Calculated properties

crystal  symmetry  case  functional  remark  result  experimental value
Y2Hf2N3  C2/m  (010) surface, 8.4 Å film  r²SCAN+SOC  -  density of states within about 0.2 eV of the Fermi level 0.451 states/eV per atom  -
Ba₂SrReO₆  C2/m  neutral copper interstitial, 30-atom cell  r²SCAN+rVV10  doubtful: a missing or small moment may come from starting with too little spin, or none  spin polarisation near the Fermi level 27.14 %; net spin moment of the cell 1.186 μB; largest spin moment on one atom 0.671 μB  -
Ti₃Co₄Zn  R3̄m  titanium-site manganese (14-fold site), 1 in 12  r2SCAN  doubtful  density of states within about 0.4 eV of the Fermi level 0.443 states/eV per atom; spin polarisation near the Fermi level 42.36 %; net spin moment of the cell 11.06 μB; largest spin moment on one atom 3.381 μB  -
TiTa₆Nb₂  P3̄m1  niobium-site hafnium, 1 in 8  PBEsol  -  density of states within about 0.4 eV of the Fermi level 1.387 states/eV per atom  -
Ge6Si5C3  Cm  neutral Si vacancy (site 5 of 5), 28-atom cell  SOGGA11  -  density of states within about 0.4 eV of the Fermi level 0.162 states/eV per atom  -
Mg₃ZrAu₂  Pmc2₁  (110) face, 4.0 Å film  HISS  doubtful: it includes the strain energy of another functional's geometry  surface energy 1.21 J/m²  -
Ba2SI2  C2/m  -  rVV10  -  hole mass (harmonic mean over directions) 0.668 m_e  -
FeCoNi₂  P3̄m1  (112̄0) face, 3.7 Å film  MEAM (force field)  -  surface energy 2.07 J/m²  -
brannerite-type UTi₂O₆  -  (010) face, 7.5 Å film  EV93  -  largest spin moment on one atom 2.045 μB  -
ZrSbSe  C2/m  antimony-site germanium, 1 in 10  r2SCAN  -  density of states within about 0.4 eV of the Fermi level 0.222 states/eV per atom  -
AgPS  Pnma  (100) face, 17.7 Å film  r2SCAN  -  ionization energy 4.67 eV  -
Si₂GeO₆  C222  -  r2SCAN  -  mean distance from Ge to its 4 nearest neighbours 1.727 Å  -
Sc₂ZrN₂  R3̄m  (112̄0) face, 6.4 Å film  HSE06  -  density of states within about 0.2 eV of the Fermi level 0.377 states/eV per atom  -
Nb₂B₃  C2/c  niobium-site tantalum (12-fold site), 1 in 20  PBEsol  -  density of states within about 0.4 eV of the Fermi level 0.280 states/eV per atom  -
MgAg2TeSe4  Imma  -  BLYP  -  density of states within about 0.4 eV of the Fermi level 0.344 states/eV per atom  -
NbCoGe  F-43m  -  HSE06  -  shear modulus (Hill average) 115.0 GPa; Young's modulus (Hill average) 290.8 GPa; elastic constant C11 362.8 GPa; elastic constant C12 127.1 GPa; elastic constant C44 113.1 GPa; Poisson's ratio (Hill average) 0.264  -
ordered Hf₀.₂Ti₀.₈C  I4/mmm  (110) face, 8.7 Å film  HSE06  -  density of states within about 0.2 eV of the Fermi level 0.111 states/eV per atom  -
ZnSiO₃  Pnc2  -  HSE06  -  theoretical band gap 4.79 eV  -
orthorhombic InS  Pnnm  indium-site niobium, 1 in 16  PBEsol  doubtful: the moment doesn't fit the electron count, so bands are partly filled on this k-mesh  theoretical gap between filled and empty levels 0.000 eV  -
LaAuO  P4/nmm  -  MACE-MPA-0+D3(BJ) (machine-learned potential)  -  volume 19.9 Å³ per atom  -
Sc5CoAg4  P4/mmm  (101) surface, 9.6 Å film  r2SCAN  -  work function 3.51 eV  -
MgMnVP₂O₈F₂  P1̄  neutral missing oxygen atom (site 4 of 4), 30-atom cell  PBEsol  -  net spin moment of the cell 12 μB; largest spin moment on one atom 3.845 μB  -
Zr₆TiBi₂  P6̄2m  zirconium-site hafnium (14-fold site), 5.56% Hf  HSE06  -  density of states within about 0.4 eV of the Fermi level 0.555 states/eV per atom  -
Co2GaGe  Fm-3m  -  LDA  -  magnetic moment 0.29 μB per atom  -
B2 MnPd  Pm3̄m  -  PBEsol  -  lattice constant a 3.050 Å  a = 3.16 Å (β, CsCl type, approximate)
MgHfAs₂  R3̄m  (101̄0) face, 6.6 Å film  TM  -  work function 4.74 eV  -
CoPtNi3  R3m  -  PBEsol  -  lowest optical phonon at the zone centre (negative if imaginary) 67.53 cm⁻¹  -
TaWSe2Te2  P3m1  neutral Ta vacancy (next to 3 Se and 3 Te), 36-atom cell, from the pure elements  r2SCAN  doubtful: it includes the strain energy of another functional's geometry  formation energy 2.92 eV  -
Rb₃OI  P6₃/mmc  (112̄0) face, 15.4 Å film  r2SCAN  -  theoretical smallest direct gap 0.927 eV  -
SrMg₂I₆  C2/m  free-standing 2D crystal, 1 layer  HSE06+D3  -  theoretical smallest direct gap 4.609 eV  -
Ta3Al  Cmcm  (010) surface, 9.5 Å film  PBEsol  -  work function 4.51 eV  -
BaCu  R3̄m  barium-site strontium, 1 in 14  PBEsol  -  density of states within about 0.4 eV of the Fermi level 0.757 states/eV per atom  -